Fe diffusing interstitially in theta-Al₂O₃ (path: the lowest for long-range travel along one line, charge +1) was studied in HSE06 (remark: the supercell may bias an open shell's anisotropy; not checked against measurements), where its biaxial strain sensitivity of the activation energy for migration, (001) plane, tension positive equals 7 meV/% and its strain derivative of the migration barrier for uniaxial stress along [100] (tensile strain positive) equals -8 meV/%.
Within LDA on r2SCAN+rVV10 geometries, a short-circuited TaN(111)/Hf₀.₅Zr₀.₅O₂(001)/TaN(111) capacitor with a polar Pca2_1 film and Ta-terminated electrodes (ordered alloy slab spanning 8 cation planes, NaCl-structure TaN constrained to the film's in-plane lattice, one domain, abrupt interfaces, 1/2 extra oxygen per outermost cation at the top interface, P referenced to cubic fluorite and pointing away from that interface) (remark: the same calculation in HSE06 missed its lab check; an electrode reconstructed) is found to have a conduction-band offset from the electrode Fermi level (P away from the interface) of 0.52 eV, an electron SBH at the interface on the head side of the polarization vector of 1.50 eV, a p-type Schottky barrier with polarisation pointing away from the interface of 3.49 eV and a Φp (P pointing toward the interface) of 2.51 eV.
Within DD-PBE0 on HSE06 geometries, Mg on Si's site in 3C-SiC (F-43m) (3C polytype, charge +1, spin 3/2, about Td symmetry, nucleus: Si with 4 C at 1.88 to 1.89 Å, 3.42 Å from the atom with the most spin, mean of 12 alike) is found to have an integrated spin magnetization in the atom's Voronoi volume of -0.001 electrons.
perovskite SrZrO3 with 4 Hf for Zr in 8 formula units (one quasi-random cell, stress-free, space group P-1, pseudocubic axes a ≤ b ≤ c) was studied in LDA (remark: the same calculation in r2SCAN+rVV10 missed its lab check), where its polar soft-mode frequency ωSM along a equals 202 cm-1, its soft-mode frequency along the b axis equals 149 cm-1, its soft-mode wavenumber along c equals 205 cm-1, its ratio of the soft-mode dielectric strength to the ionic permittivity along a equals 0.23, its fractional soft-mode contribution to ε_ion along b equals 0.12 and its soft-mode fraction of the ionic dielectric constant along c equals 0.12.
Within r2SCAN, a Zn atom (bonded to 4 O at 1.93 to 2.08 Å) in amorphous InZnO_x (In/Zn = 1/1) (pristine, quenched model 7) (remark: such values missed their lab check; a learned potential made the glass) is found to have a ⁶⁷Zn NMR quadrupolar coupling parameter C_Q of 21.6 MHz and an asymmetry parameter η of the electric field gradient tensor of 0.42.
Au on Ti's site in tetragonal SrTiO3 (I4/mcm) (net spin 1 μB at charge -2 and 0 μB at charge -3) was studied in HISS (remark: one charge is never the lowest (negative U); depends on the cell's size; may include a distortion of the host itself; this method missed its lab check), where its (−2/−3) CTL above the VBM equals 2.88 eV and its (−2/−3) CTL below the CBM equals 1.17 eV.
Within PBE0-D3(BJ)//ωB97X-D3(BJ), the gas-phase ligand exchange Co(tmeda)Cl2 + Al(CH3)3 → Co(tmeda)(CH3)Cl + Al(CH3)2Cl (tmeda: tetramethylethylenediamine) (remark: not checked against measurements) is found to have an enthalpy of reaction at 298 K of 31.0 kJ mol⁻¹.
An O atom (bonded to 1 In, 1 Ga and 1 Zn; 3.15 Å from the defect) at interstitial H (charge -1; as a hydroxyl; nearest metals Ga at 2.3 Å, In at 2.3 Å, In at 2.6 Å, In at 2.9 Å and Ga at 2.9 Å) in In-Ga-Zn oxide (amorphous, 3:2:1 metal atomic ratio) was studied in r2SCAN (remark: such values missed their lab check; a learned potential made the glass; it may ionize in a larger cell; metals trap two of the electrons, and in HSE06 such forms are almost never as stable as charge +1), where its C_Q (e²qQ/h) of ¹⁷O equals 5.74 MHz and its asymmetry parameter η of the electric field gradient tensor equals 0.45.
a single Nb adatom on bare CoSi2(111), ending in a Si-Co-Si trilayer was studied in transition-state theory on r2SCAN+rVV10 (remark: this method missed its lab check on barriers), where its hop frequency per pathway in the easiest direction at 25 °C equals 3.7e-27 s⁻¹, its hop frequency per pathway in the easiest direction at 100 °C equals 2.8e-19 s⁻¹, its hop frequency per pathway in the easiest direction at 250 °C equals 2.8e-10 s⁻¹ and its hop frequency per pathway in the easiest direction at 400 °C equals 2.7e-05 s⁻¹.
C replacing O, plus added H, near the interface of an amorphous Al₂O₃ layer on amorphous In₃GaZn₂O₈ (z = 0.3 Å into amorphous Al₂O₃, with z = 0 at interface 1) was studied in HISS (remark: one site in one model; shallow levels aren't counted; the passivant doesn't stay bonded at the defect; includes a wider rearrangement of the stack), where its stable charge state at the a-In₃GaZn₂O₈ VBM equals 7 e and its defect charge state with the Fermi level at the conduction band edge of amorphous In₃GaZn₂O₈ equals 5 e.
A primary N recoil in BN (hexagonal BN structure, atom with 3 B neighbours, 192 atoms at 0 K, lattice from r2SCAN+rVV10, recoil direction [0 -1 1 0.32] (63° from a bond), passing 1.2 Å from the B atom 2.6 Å along the path, one run with a 24.8 eV recoil) was studied in r2SCAN molecular dynamics, where its recoil atom displacement after 2.43 fs equals 0.44 Å, its recoil atom displacement after 3.67 fs equals 0.65 Å, its recoil atom displacement after 5.63 fs equals 0.95 Å, its recoil atom displacement after 7.78 fs equals 1.24 Å, its recoil atom displacement after 12.04 fs equals 1.69 Å and its recoil atom displacement after 17.4 fs equals 2.14 Å.
A complex of a La-for-Hf substitution and an Y-for-Hf substitution in ferroelectric orthorhombic HfO₂ (charge -1, spin 1/2, about C1 symmetry, nucleus: La with 8 O at 2.29 to 3.08 Å, part of the defect, 2.29 Å from the atom with the most spin) was studied in r2SCAN on HSE06 geometries (remark: this charge is never the stable one; the electron may be partly the host's own), where its integrated spin magnetization in the atom's Voronoi volume equals 0.036 electrons.
Within PBEsol, the band of the Hf-N stretch of NH2 bonded to Hf (mixed with the rock of CH3 bonded to N; 2 modes per cell) at the reacting site before the step N-Hf(NH2)(NMe2)2* + NH3 → N-Hf(NH2)2(NMe2)* + HNMe2 (earlier: Hf(NMe2)4 binds at N-H and loses NMe2 as HNMe2, then NH3 replaces the grafted group's NMe2 with NH2, releasing HNMe2) on β-phase Si₃N₄ (0001) surface with areal densities of 6.0 NH₂/nm² and 6.0 NH/nm² (cell area 1.5 nm²) (remark: not checked against measurements; less sure, as it couples to atoms that were held) is found to have an absolute IR intensity A per cell (E-field perpendicular to the surface) of 15 km/mol.
Within PBEsol on r2SCAN geometries, Y on Ti's site in amorphous Ti42Si8N50 (mean over sites) (remark: not checked against measurements; a learned potential made the glass; some hops differ from the host atom's; sites were chosen for an easy hop of the host's atom) is found to have an Eb(solute–V_Ti), neighbouring pair, positive for attraction of 0.22 eV.
Within HSE06, Be on Ga's site next to a vacancy of N in wurtzite GaN (P63mc) (net spin 1 μB at charge +1 and 0 μB at charge 0) (remark: one charge is never the lowest (negative U); such barriers missed their lab check, and real ones can be far lower) is found to have a classical electron capture barrier at charge +1 from the configuration coordinate diagram of 0.47 eV, a Marcus barrier height for electron trapping at the defect with charge +1 of 0.51 eV, an Eb,p (classical, CC diagram, q = 0 before capture) of 0.00 eV and a Marcus hole-capture barrier, q = 0 of 0.00 eV.
Within HSE06 on r2SCAN geometries, an O atom (bonded to 3 Ga at 1.86 to 1.97 Å) in amorphous GaZnO_x (Ga/Zn = 5/1) (pristine, quenched model 4) (remark: such values missed their lab check; a learned potential made the glass) is found to have a C_Q (e²qQ/h) of ¹⁷O of 5.25 MHz.
an adlayer of atomic B on Ir(100) (1.19 nm² cell) was studied in rev-vdW-DF2 (remark: the surface itself rearranges; lies above a mixture of thinner and denser layers in rev-vdW-DF2), where its φ (coverage 13.4 nm⁻²) equals 5.22 eV and its layer-averaged Bader charge of the adsorbates at a surface density of 13.4 nm⁻² equals 0.35 e.
Within r2SCAN, O vacancy with added N near the amorphous ZrO₂/amorphous Al₂O₃ interface (z = 0.1 Å into amorphous Al₂O₃, with z = 0 at interface 1) (remark: one site in one model; the defect moves or rebonds away from this site; an unsure charge correction; its depth differs with its charge; the same calculation in HSE06 missed its lab check) is found to have a thermodynamic transition level ε(+5/+1) relative to the valence band maximum of amorphous ZrO₂ of 0.90 eV.
the reaction SiH* → H* + Si* on Si-terminated Mo3Si(110) precovered with 4.4 Cl per nm² (surface cell area 1.35 nm²) was studied in rev-vdW-DF2 (remark: this method missed its lab check on clean surfaces' barriers), where its barrier height from the adsorbed reactant to the transition state equals 0.44 eV and its Ea,rev (from separately adsorbed products) equals 0.22 eV.
Within ωB97M-V/SMD//B3LYP-D4, TS1 for OH⁻-induced cleavage of the Si-Si bond of the Si cluster model SiH₂(SiH₃)-SiH₃ in water (1 further explicit water, etchant at 1 mol/L, associative path; at this point: Si-O forms) (remark: the vibrations don't confirm a saddle) is found to have a WBI(Si–Si_leaving) of 1, a charge of the central Si in Knizia's intrinsic atomic orbital scheme of 0.25 e, a net atomic charge of the leaving Si from IAO population analysis of 0.40 e and a bond order (Wiberg) of the nascent Si–O bond of 0.09.
Within DD-PBE0 on HSE06 geometries, Si on As's site next to a vacancy of Ga in zinc-blende GaAs (F-43m) (charge -1, spin 1/2, about Cs symmetry, nucleus: Ga with 4 As at 2.45 to 2.47 Å, 2.46 Å from the atom with the most spin) (remark: this charge is never the stable one) is found to have an integrated spin magnetization in the atom's Voronoi volume of 0.013 electrons.
Within r2SCAN, a complex of a C-for-O substitution and a Mg-for-Zr substitution in m-O₂Zr (q = -2, 3-fold coordinated O site, host O–Zr bond lengths 2.05–2.16 Å) (remark: such values missed their lab check, which had only other elements) is found to have an initial-state ΔBE(Zr 3d) vs. defect-free crystal (single atom at r = 2.2 Å from defect center) of -0.71 eV, an initial-state ΔBE(Zr 3d) vs. defect-free crystal (single atom at r = 2.3 Å from defect center) of -0.97 eV and an initial-state ΔBE(Zr 3d) vs. defect-free crystal (single atom at r = 3.7 Å from defect center) of -0.62 eV.
NbF₅ on Si-terminated NbSi₂(101̄2) with 13.7 F atoms per nm² preadsorbed (surface cell area 1.53 nm²) was studied in r2SCAN+rVV10//rev-vdW-DF2 (remark: the same calculation in rev-vdW-DF2 missed its lab check on clean surfaces; the surface itself rearranges; an adsorbed state may be short-lived; it may split as it lands; a ligand has nearly left the adsorbed molecule; may include a further rebuilding of the surface; it binds differently on the clean surface), where its change in adsorbate binding energy from the clean surface (positive = weakened, negative = strengthened) equals 0.42 eV.
An O atom (bonded to 1 Ga and 3 Zn; 3.03 Å from the defect) at an O vacancy with one H 4.0 Å away (charge -1; as H on metal; the missing O was bonded to 1 Ga and 2 Zn; the metals nearest to the vacant site are Zn at 1.4 Å, Zn at 1.7 Å, Ga at 2.1 Å, Ga at 3.1 Å and Zn at 3.2 Å) in amorphous GaZnO_x (Ga/Zn = 1/2) was studied in r2SCAN (remark: such values missed their lab check; a learned potential made the glass; metals trap two of the electrons, and in HSE06 such forms are almost never as stable as charge +1; the sign means little, as η is near 1), where its C_Q (e²qQ/h) of ¹⁷O equals 2.10 MHz and its asymmetry parameter η of the electric field gradient tensor equals 0.92.
Within r2SCAN+rVV10, the etch step (*Ge)(*Si)GeF2 + HF(g) + H2O(g) → (*Si)GeF3 + *GeH + H2O(g) (HF breaking the Ge-Ge back bond, with H2O as the proton's relay; once the site has reacted with 1 HF) on Si0.5Ge0.5(100)-(2×1), with one H on each dimer atom (at the Ge that starts bonded to F at 1.75, F at 1.77, Si at 2.39 and Ge at 2.42 Å, whose 2.42 Å bond breaks, 1.22 nm² cell) (remark: this method missed its lab check on barriers; one random arrangement of the alloy) is found to have an activation barrier relative to the adsorbed reactants of 1.73 eV, a ΔE‡ measured from the separated reactants of 0.70 eV and a reverse activation energy relative to the adsorbed products of 1.16 eV.
Within r2SCAN, a complex of a C-for-O substitution and a La-for-Hf substitution in HfZrO₄ (hafnium zirconium oxide) (Pc, monoclinic) (ferroelectric orthorhombic phase with alternating (001) planes of Hf and Zr, q = +1, at the O site neighboring 2 Hf at 2.12–2.24 Å and 2 Zr at 2.15–2.26 Å) is found to have an atoms-in-molecules (AIM) charge of one oxygen atom 4.3 Å from the defect's center of -1.32 e, an atoms-in-molecules (AIM) charge of one oxygen atom 4.4 Å from the defect's center of -1.31 e, an atoms-in-molecules (AIM) charge of one oxygen atom 4.6 Å from the defect's center of -1.30 e, an atoms-in-molecules (AIM) charge of one zirconium atom 4.9 Å from the defect's center of 2.67 e and an atoms-in-molecules (AIM) charge of one oxygen atom 5.0 Å from the defect's center of -1.36 e.
Within r2SCAN+rVV10, an F atom (bonded to Cu of the surface) of reacted HF (split into F (on Cu) and H (on O)) on bare Cu2O(111) (coverage 0.81 per nm²) (remark: another termination may be more stable; the surface is metastable, as it has a lower form; includes a rearrangement of the slab; other products may be lower) is found to have a F(adsorbate)-Cu(surface) bond distance of 1.79 Å and a perpendicular height above the outermost heavy atom of the adsorbate-free substrate of 0.9 Å.
the homogeneous gas reaction in which TiHBr₃ and AlH₃ swap ligands to yield TiH₂Br₂ and AlH₂Br was studied in PW6B95-D3(BJ)//ωB97X-D3(BJ) (remark: not checked against measurements), where its enthalpy of reaction at 298 K equals 38.5 kJ mol⁻¹.
Within PBEsol, the band of the O-H stretch of hydrogen-bonded OH bonded to Mo (one mode per cell) at the reacting site before the step O-MoCl3(OH)* + H2O → O-MoCl2(OH)2* + HCl (earlier: MoCl5 binds at O-H and loses Cl as HCl, then H2O replaces the grafted group's Cl with OH, releasing HCl) on α-cristobalite SiO₂(101) slab bearing 4.9 single silanols (≡Si-OH) per square nanometer of surface (cell area 1.6 nm²) (remark: such values missed their lab check in r2SCAN+rVV10) is found to have a harmonic vibrational frequency of 2582 cm-1.
A random atom in amorphous Ga-Zn oxide (Ga:Zn = 1:5) (defect-free) was studied in r2SCAN ΔSCF (remark: not checked against measurements; a learned potential made the glass), where its mean Ga 2p core-level binding-energy shift over 14 sites (relative to the Ga mean in the defect-free film) equals 0.05 eV, its lowest Ga 2p core-level shift among 14 sites, relative to the mean Ga 2p binding energy of the defect-free film equals -0.29 eV, its ΔBE(Ga 2p) relative to the Ga mean in the defect-free film (max of 14 sites) equals 0.21 eV, its 1-standard-deviation spread of the Ga 2p XPS chemical shift over 14 sites equals 0.15 eV, its mean O 1s core-level binding-energy shift over 56 sites (relative to the O mean in the defect-free film) equals 0.11 eV and its lowest O 1s core-level shift among 56 sites, relative to the mean O 1s binding energy of the defect-free film equals -0.54 eV.
Within LAK on r2SCAN geometries, a Ga atom (bonded to 4 O; 2.54 Å from the defect) at interstitial H (charge -1; as a hydroxyl; nearest metals Ga at 2.5 Å, Ga at 2.7 Å, Ga at 3.1 Å, Ga at 3.3 Å and Ga at 3.3 Å) in amorphous Ga-Zn oxide (Ga:Zn = 2:1) (remark: such values missed their lab check; a learned potential made the glass; metals trap two of the electrons; includes a lasting rearrangement of the glass) is found to have a ⁷¹Ga QCC (C_Q) of 29.9 MHz.
Within r2SCAN, Ge at the Σ17 (410)[001] symmetric tilt grain boundary in fcc Cu (substituting for Cu 2.7 Å from the boundary plane, one solute atom per 0.79 nm²) (remark: this method missed its lab check) is found to have a segregation energy relative to a substitutional site in bulk Cu (negative = favorable segregation) of -0.05 eV.